Computed values

## a-InGaZnO4 model prepared by cooling at 270 K/ps, O atom (bonded to 3 In and 1 Zn; 3.43 Å from the defect) at an O vacancy holding one H (charge +1; as H on metal; the missing O was bonded to 1 In and 3 Zn; nearest metals Zn at 1.9 Å, Zn at 2.3 Å, In at 2.6 Å, Zn at 2.9 Å and Ga at 3.2 Å)
r2SCAN meta-GGA results
remark: such values missed their lab check; a learned potential made the glass; includes a lasting rearrangement of the glass
quadrupole coupling C_Q of ¹⁷O: 3.06 MHz
field-gradient asymmetry η: 0.27

## amorphous indium gallium zinc oxide with an atomic ratio of In:Ga:Zn = 2:3:1, O atom (bonded to 2 In, 1 Ga and 1 Zn; 3.98 Å from the defect) at interstitial H (charge -1; as a hydroxyl; nearest metals Ga at 2.3 Å, Ga at 2.4 Å, Ga at 2.5 Å, In at 2.5 Å and In at 2.8 Å)
r2SCAN meta-GGA results
remark: such values missed their lab check; a learned potential made the glass; it may ionize in a larger cell; metals trap two of the electrons, and in HSE06 such forms are almost never as stable as charge +1
quadrupole coupling C_Q of ¹⁷O: -3.33 MHz
field-gradient asymmetry η: 0.03

## amorphous indium gallium zinc oxide with an atomic ratio of In:Ga:Zn = 2:1:1, O atom (bonded to 1 In, 1 Ga and 1 Zn; 1.89 Å from the defect) at interstitial H (charge +1; as a hydroxyl; nearest metals Ga at 2.4 Å, In at 2.7 Å, In at 2.8 Å, Ga at 2.9 Å and Zn at 3.0 Å)
HSE06 on r²SCAN geometries results
remark: such values missed their lab check; a learned potential made the glass
quadrupole coupling C_Q of ¹⁷O: 3.06 MHz

## amorphous In-Ga oxide (In:Ga = 1:2), O atom (bonded to 3 Ga; 2.53 Å from the defect) at interstitial H (charge +1; as a hydroxyl; nearest metals Ga at 2.5 Å, Ga at 2.5 Å, Ga at 2.7 Å, Ga at 3.3 Å and Ga at 3.5 Å)
LAK on r²SCAN geometries results
remark: such values missed their lab check; a learned potential made the glass
quadrupole coupling C_Q of ¹⁷O: 5.59 MHz

## amorphous indium gallium zinc oxide with an atomic ratio of In:Ga:Zn = 3:2:1, O atom (bonded to 1 In and 2 Ga; 3.12 Å from the defect) at interstitial H (charge -1; as a hydroxyl; nearest metals Zn at 2.3 Å, In at 2.5 Å, Ga at 2.6 Å, In at 2.8 Å and In at 3.4 Å)
LAK on r²SCAN geometries results
remark: such values missed their lab check; a learned potential made the glass; it may ionize in a larger cell; metals trap two of the electrons, and in HSE06 such forms are almost never as stable as charge +1
quadrupole coupling C_Q of ¹⁷O: 5.22 MHz

## amorphous indium gallium zinc oxide with an atomic ratio of In:Ga:Zn = 3:1:1, O atom (bonded to 2 In and 1 Ga at 1.90 to 2.13 Å), defect-free, quenched sample 2
LAK on r²SCAN geometries results
remark: such values missed their lab check; a learned potential made the glass
quadrupole coupling C_Q of ¹⁷O: 5.42 MHz

## amorphous In-Ga-Zn oxide (In:Ga:Zn = 5:1:6), O atom (bonded to 3 In; to 4 In without the defect; 2.69 Å from the defect) at an O vacancy (charge 0; the missing O was bonded to 1 In, 1 Ga and 1 Zn; nearest metals Ga at 1.5 Å, Zn at 1.7 Å, In at 2.4 Å, Zn at 3.2 Å and In at 3.7 Å)
r2SCAN meta-GGA results
remark: such values missed their lab check; a learned potential made the glass
quadrupole coupling C_Q of ¹⁷O: 5.14 MHz
field-gradient asymmetry η: 0.41

## amorphous In-Ga-Zn oxide (In:Ga:Zn = 1:3:2), O atom (bonded to 3 Ga; 2.58 Å from the defect) at interstitial H (charge -1; as H on metal; nearest metals Zn at 1.6 Å, Ga at 1.8 Å, Zn at 2.8 Å, Zn at 2.9 Å and Ga at 2.9 Å)
r2SCAN meta-GGA results
remark: such values missed their lab check; a learned potential made the glass; usually not the lowest form at this charge
quadrupole coupling C_Q of ¹⁷O: 6.09 MHz
field-gradient asymmetry η: 0.06

## amorphous indium gallium zinc oxide with an atomic ratio of In:Ga:Zn = 3:1:2, O atom (bonded to 2 In and 2 Zn; 2.98 Å from the defect) at interstitial H (charge -1; as H on metal; nearest metals Zn at 1.6 Å, In at 2.1 Å, Zn at 2.6 Å, Zn at 2.7 Å and Zn at 3.1 Å)
HSE06 on r²SCAN geometries results
remark: such values missed their lab check; a learned potential made the glass; usually not the lowest form at this charge
quadrupole coupling C_Q of ¹⁷O: 3.22 MHz

## amorphous indium gallium zinc oxide with an atomic ratio of In:Ga:Zn = 2:1:2, O atom (bonded to 1 In, 1 Ga and 1 Zn; 2.80 Å from the defect) at interstitial H (charge -1; as a hydroxyl; nearest metals Zn at 2.5 Å, In at 2.7 Å, Ga at 2.7 Å, Ga at 2.9 Å and Ga at 3.0 Å)
HSE06 on r²SCAN geometries results
remark: such values missed their lab check; a learned potential made the glass; it may ionize in a larger cell; metals trap two of the electrons, and in HSE06 such forms are almost never as stable as charge +1; includes a lasting rearrangement of the glass
quadrupole coupling C_Q of ¹⁷O: 4.15 MHz

## amorphous indium gallium zinc oxide with an atomic ratio of In:Ga:Zn = 1:3:6, O atom (bonded to 2 Ga and 1 Zn; 2.88 Å from the defect) at an O vacancy (charge +2; the missing O was bonded to 1 Ga and 3 Zn; nearest metals Zn at 2.2 Å, Ga at 2.5 Å, Zn at 2.6 Å, Zn at 2.7 Å and Zn at 3.4 Å)
HSE06 on r²SCAN geometries results
remark: such values missed their lab check; a learned potential made the glass
quadrupole coupling C_Q of ¹⁷O: 5.82 MHz

## amorphous indium gallium zinc oxide with an atomic ratio of In:Ga:Zn = 10:1:1, O atom (bonded to 4 In at 2.08 to 2.37 Å), defect-free, quenched sample 3
r2SCAN meta-GGA results
remark: such values missed their lab check; a learned potential made the glass; the sign means little, as η is near 1
quadrupole coupling C_Q of ¹⁷O: 2.70 MHz
field-gradient asymmetry η: 0.90